Calculated properties

Li3MoS3F3 [R3] by optB88-vdW => hole mass (harmonic mean over directions) 0.392 m_e
LiCuAl2Te4 [I-4] by PBEsol => volume 28.0 Å³/atom
Mg4Mn4Si3Ge [I4mm], +1.5% uniaxial strain along [110], other dimensions held by HSE06 (remark: not the ground state) => density of states within about 0.4 eV of the Fermi level 0.282 states/eV per atom, spin polarisation near the Fermi level -17.22 %, largest spin moment on one atom 4.183 μB
NaClF [I4/mmm] by HSE06 => formation energy -1.81 eV/atom
Ca3SeSi2C [Cmmm] by HSE06 => formation energy -0.48 eV/atom
lutetium dititanate (Lu2Ti2O7) [C2/m] by PBEsol+DMFT => largest lasting moment of a d shell in the paramagnet 0.000 μB, largest instantaneous moment of a d shell 1.196 μB
CsRb2InI6 [R3], on the lattice of CsRb2YI6 by evGW@r2SCAN => calculated smallest direct gap 4.720 eV
In6Ir [P4/mmm], (001) biaxial strain, ε = -2% by PBEsol => lowest optical phonon at the zone centre (negative if imaginary) 19.39 cm⁻¹
SnBa3Te4 [Pm-3m] by PET-OMAD-S (machine-learned potential) => bulk modulus 34 GPa
BaCuNiGa [R3m], on the lattice of BaIrNiGa by r²SCAN => density of states within about 0.2 eV of the Fermi level 0.690 states/eV per atom, mean Fermi velocity 4.215 10⁵ m/s, Drude plasma energy (mean over directions) 4.372 eV, Drude plasma energy (in the basal plane) 5.022 eV, Drude plasma energy (along c) 2.624 eV, resistivity times mean free path, ρλ (mean over directions) 13.18 10⁻¹⁶ Ω m²
anticotunnite lithia by PBEsol => formation energy -1.79 eV/atom [measured: Li2O (Fm-3m): formation enthalpy = -140 kcal/mol]
SrLaZn2Sb2 [P-3m1] by LDA => formation energy -0.71 eV/atom
Au2AgPd9 [P-3m1] by PET-OMat-S (machine-learned potential) => shear modulus (Hill average) 42.01 GPa, Young's modulus (Hill average) 115.7 GPa, highest zone-centre vibration of the computed cell 200.0 cm⁻¹, energy of mixing from Pd3Ag and Pd3Au in the Pm-3m structure -1.709 meV/atom, Poisson's ratio (Hill average) 0.377, longitudinal speed of sound in a polycrystal 4.095 km/s
Ag3Pt [Pm-3m] by rVV10 => calculated band gap 0.00 eV
ZrTiSi2O8 [I-4m2] by vdW-DF-cx => volume 10.4 Å³/atom
Mg3HgS4 [P-43m], -1.5% uniaxial strain along [001] by GLLB-SC => calculated smallest direct gap 3.496 eV